At the HSE06 level, a cobalt dopant on a hafnium site (Co_Hf) in monoclinic HfO2 [P2_1/c] shows a shortest Co–O bond length, q = -2 of 2.05 Å and a Co displacement from the ideal lattice site, charge state -2 of 0.07 Å.